| Compound | Symmetry | Functional | Remark | Formation energy [eV atom⁻¹] | expt. |
|---|---|---|---|---|---|
| InZrSc | #194 | r²SCAN+D3(BJ)-ATM | - | -0.41 | - |
| Cd$_6$SSe$_5$ | #65 | DFT-HSE06 | doubtful: it includes the strain energy of another functional's geometry | -0.62 | - |
| InMgSr$_3$ | #63 | optPBE-vdW | doubtful: it includes the strain energy of another functional's geometry | -0.24 | - |
| Zn$_2$Au$_2$YSr | #164 | DFT-HSE06 | doubtful: it includes the strain energy of another functional's geometry | -0.63 | - |
| WMoCl$_6$Br$_2$ | #44 | optB86b-vdW | doubtful: it includes the strain energy of another functional's geometry | -1.02 | - |
| cadmium selenide | #136 | DFT-r2SCAN | - | -0.72 | CdSe (P63mc): formation enthalpy -136.4 kJ/mol |
| Sc$_5$Sb$_4$Se | #71 | DFT-r2SCAN | - | -1.28 | - |
| trigonal lithium hexafluorozirconate | - | r²SCAN+rVV10 | - | -3.73 | - |
| TaNb3Mo | P-1 | MACE-MPA-0 (machine-learned potential) | - | -0.07 | - |
| Mg$_9$Si$_5$ | #176 | rMS-RPBEl | - | -0.10 | - |
| ZrTl$_2$Cl$_4$Br$_2$ | #12 | PET-OMat-S (machine-learned potential) | - | -1.60 | - |
| Sn$_3$Co$_2$RuSc$_3$ | #189 | vdW-DF2 | doubtful: it includes the strain energy of another functional's geometry | -0.21 | - |
| AlPdTi | #194 | DFT-r2SCAN | - | -0.70 | - |
| hexagonal Pd$_2$Ge | - | DFT-r2SCAN | - | -0.53 | - |
| Al$_4$Ru$_5$Cr | #123 | DFT-r2SCAN | - | -0.57 | - |
| Al$_2$Cu$_3$Te$_6$ | #146 | PET-OMat-S (machine-learned potential) | - | -0.20 | - |
| SrAg2Zn | R-3m | r²SCAN-L | doubtful: it includes the strain energy of another functional's geometry | -0.21 | - |
| rhodium diantimonide | #14 | DFT-r2SCAN | - | -0.51 | - |
| Ti2Se3 | P21/m | DFT-PBEsol | - | -1.23 | - |
| CdTiTeO6 | P312 | r²SCAN+D3(BJ)-ATM | - | -1.94 | - |
| Zr$_2$B | #160 | DFT-HSE06 | doubtful: it includes the strain energy of another functional's geometry | -0.52 | - |
| TiCa$_6$O$_8$ | #225 | DFT-PBEsol | - | -3.13 | - |
| Zr$_4$Sb$_2$AsP | #164 | DFT-PBEsol | - | -1.14 | - |
| SnAg$_2$Te$_3$ | #43 | optB88-vdW | doubtful: it includes the strain energy of another functional's geometry | -0.08 | - |